Computed values

- trigonal CaMg2As2 (P-3m1), p-type carriers: HSE06+SOC peak τ-scaled power factor σS²/τ at 300 K under the constraint abs(S) ≥ 100 μV K⁻¹ 3.8 ×10¹⁰ W/(m K² s), peak τ-scaled power factor σS²/τ at 600 K under the constraint abs(S) ≥ 100 μV K⁻¹ 15 ×10¹⁰ W/(m K² s)